Simulation summary

aqueous [Zn(C5H8NO2)(H2O)4]⁺, octahedral, singlet, ligand bound by 1 amine N and 1 carboxyl O; ligand, in any protonation state: L-prolinate; B3LYP-D4/C-PCM with no outer waters; bond length from Zn to the ligand's carboxyl O 2.058 Å; bond length from Zn to the ligand's amine N 2.108 Å; shortest bond length from Zn to water 2.153 Å; longest bond length from Zn to water 2.195 Å
aqueous-phase [Zn(C6H4NO2)(H2O)4]+, octahedral, singlet, ligand bound by 1 carboxyl O and 1 ring N; ligand, in any protonation state: picolinate; B3LYP-D4/C-PCM with no outer waters; bond length from Zn to the ligand's carboxyl O 2.076 Å; bond length from Zn to the ligand's ring N 2.099 Å; shortest bond length from Zn to water 2.129 Å; longest bond length from Zn to water 2.181 Å